DFT results

| Compound | Symmetry | System | Method | Remark | Result |
|---|---|---|---|---|---|
| Ga₇N₂P₂As₃ | R3m | (0001) plane strained biaxially by -0.75% | DFT (PBEsol) | without LO-TO splitting | top zone-centre optical mode 580 cm^-1 |
| LiInTe2 | P-3m1 | +1.5% uniaxial strain along [11-20], other dimensions held | hybrid DFT (HSE06) | - | minimum optical phonon frequency ω_min at the Γ point (imaginary modes negative) 81.38 cm^-1 |
| TaNb2WO6 | R3 | - | PET-MAD-S 1.6 (machine-learned potential) | doubtful: the cell is unstable against strain in DFT | elastic constant C44 134.6 GPa; Poisson's ratio (Voigt–Reuss–Hill average) 0.339; longitudinal acoustic velocity (polycrystalline average) 6.041 km/s; isotropic aggregate VS 2.978 km/s; θD from the mean sound velocity 443.0 K |
| Hf₂AlC | R3m | - | OFR2 | - | calculated band-gap energy 0.00 eV |
| MgCd₆Se₆Te | R3m | - | TASK | - | effective mass of electrons 0.16 m_0 |
| Ru₂Rh | I4/mmm | - | MACE-MPA-0 (machine-learned potential) | - | atomic volume 14.1 Å^3/atom |
| 2H-SnS₂ | - | - | BEEF-vdW | - | atomic volume 25.5 Å^3/atom |
| Zr2VMo3N6 | P312 | - | hybrid DFT (HSE06) | - | calculated band-gap energy 0.00 eV |
| TiNb₃C₂N₂ | I4/mmm | - | PET-MAD-S 1.6 (machine-learned potential) | - | minimum optical phonon frequency ω_min at the Γ point (imaginary modes negative) 57.60 cm^-1 |
| Ba₂SrSeO₆ | Fm3̄m | - | DFT (PBEsol) | - | Poisson's ratio (Voigt–Reuss–Hill average) 0.291; longitudinal acoustic velocity (polycrystalline average) 5.590 km/s; isotropic aggregate VS 3.036 km/s; θD from the mean sound velocity 413.4 K |
| K₂AlH₅ | P4/mmm | - | DFT (PBEsol) | - | θD from the mean sound velocity 430.1 K |
| TiNb₂Cr | P4/mmm | fixed TiV₂Cr cell | hybrid DFT (HSE06) | without LO-TO splitting | top zone-centre optical mode 350 cm^-1 |